Formula; Symmetry; Theory; Reflectance (450 nm) [%]; Reflectance (550 nm) [%]; Reflectance (633 nm) [%]; Reflectance (650 nm) [%]
orthorhombic Ca2Zn3; Cmcm; r²SCAN; 68; 73; 76; 77
YMgGaGe2; P3m1; r²SCAN; 54; 47; 49; 50
YCu6Au6; Immm; r²SCAN; 54; 60; 69; 71
tetragonal PdPtAuSn; I-4m2; r²SCAN; 49; 49; 49; 50
orthorhombic Sc2ZrPt3; Cmmm; r²SCAN; 16; 56; 61; 64
trigonal CaMgAg2Al2; P-3m1; r²SCAN; 65; 53; 62; 64
cubic V6RhGe; Pm-3; r²SCAN; 61; 68; 68; 69
hexagonal Hf6IrBi2; P-62m; r²SCAN; 51; 54; 56; 56
orthorhombic SrAu10Zn2; Fmmm; r²SCAN; 58; 73; 77; 77
orthorhombic LaPd4Cu; Cmmm; r²SCAN; 58; 59; 58; 58
La2RhPd3Ga4; P-4m2; r²SCAN; 47; 57; 59; 60
Sc3RuPt2Ge3; Amm2; r²SCAN; 46; 44; 46; 47
orthorhombic Ca3Ag2In9; Immm; r²SCAN; 66; 65; 65; 65
monoclinic La8IrAl2; C2/m; r²SCAN; 61; 62; 62; 62
cubic GdMg2Ag; Fm-3m; r²SCAN; 54; 48; 48; 48
tetragonal LaAgGa3; I4mm; r²SCAN; 56; 59; 62; 62
tetragonal BaScPt2Al; I-4m2; r²SCAN; 35; 49; 55; 54
La4Y3MgTe8; R-3m; r2SCAN+rVV10; 16; 17; 27; 28
rhombohedral Sc4Ru2ZnSn; R-3m; r²SCAN; 45; 44; 42; 41
orthorhombic MgIr2B2; Fddd; r²SCAN; 33; 45; 48; 49
cubic InCr4S8; F-43m; r²SCAN; 29; 30; 28; 28
rhombohedral Y8ZnSe4S3; R-3m; r²SCAN; 27; 42; 50; 51
orthorhombic YMgPt4Si2; Amm2; r²SCAN; 44; 45; 51; 51
La2RhPtIn4; Amm2; r²SCAN; 53; 53; 54; 54
orthorhombic SrAuZn2Sn; Imm2; r²SCAN; 56; 65; 67; 66
tetragonal YPt9Sn2; P4/mmm; r²SCAN; 60; 60; 56; 55
orthorhombic HfPt5; Cmmm; r²SCAN; 57; 57; 55; 55
La4SnAsTe2; P2/m; r2SCAN+rVV10; 34; 33; 30; 30
tetragonal Y2Ni3RuGe4; P-4m2; r²SCAN; 46; 51; 49; 52
tetragonal LaIrC; P4_2/mmc; r²SCAN; 38; 47; 54; 53
orthorhombic BaMg10Ag2; Fmmm; r²SCAN; 76; 78; 79; 79
hexagonal Hf4ZnC2Sb; P-6m2; r²SCAN; 42; 53; 63; 62